Ti<sub>5</sub>Sn<sub>3</sub>C<sub>3</sub> (R3m) was studied in DFT-r2SCAN, where its decomposition energy ΔE<sub>d</sub> (compound minus competing phases) equals 37 meV atom⁻¹ and its N(E<sub>F</sub>) equals 0.29 per eV per atom.

Within PBE-D3, B(C(F)(F)C(F)(F)F)Cl2, 100 °C is found to have a saddle-point energy on oxide of 0.00 eV, a reaction energy on oxide of -0.58 eV and a log10 of the oxide selectivity of -3.96.

Within DFT-PBE, ScGa2 (Imma) is found to have a crystallographic density D<sub>x</sub> of 5.62 g/cm³, a decomposition energy ΔE<sub>d</sub> (compound minus competing phases) of 3 meV atom⁻¹, a cohesive energy per atom of 3.69 eV/atom and a N(E<sub>F</sub>) of 0.59 per eV per atom.

Within r2SCAN+rVV10, against HSE06's band edges, interstitial H in InSI (P21/c) is found to have a deepest defect energy level (above the VBM or below the CBM, whichever is closer) of 0.66 eV, a donor level below the CBM of 0.66 eV and a H<sub>i</sub> acceptor level above the VBM of 2.24 eV.

Within PBE-D3(BJ), pure-SiO<sub>2</sub> MFS zeolite at T = 350 K and P = 2 bar is found to have a lattice energy relative to the quartz form of 10.4 kJ/mol per T.

Within r2SCAN+rVV10, SnSe2 (P-3c1) is found to have a net magnetic moment μ of 0.00 Bohr magnetons per atom.

Within HSE06+D3, AlOBr (Pmmn) is found to have a volume per atom of 16.0 A^3/atom.

Within DFT-r2SCAN, Cs<sub>2</sub>Zn<sub>3</sub>S<sub>4</sub> (Ibam) (metal: Zn, role: anode) is found to have a capacity for zinc uptake on discharge to 0.05 V of 0 mAh/g.

Hf<sub>5</sub>Sn<sub>3</sub>H<sub>8</sub> (P-3m1) was studied in DFT-r2SCAN, where its volume per atom equals 12.8 A^3/atom.

a (100)-oriented AcTe surface (Fm-3m) was studied in r2SCAN+rVV10, where its surface energy σ equals 0.54 J m-2.

Within DFT-r2SCAN, Rh<sub>6</sub>Ir<sub>4</sub>Ge (C2/m) is found to have a net magnetic moment μ of 0.00 Bohr magnetons per atom.

NpCu<sub>4</sub>Al<sub>8</sub> (I4/mmm) was studied in DFT-PBEsol, where its ΔE(f → empty bands) in the Hubbard-I limit equals 0.7 eV.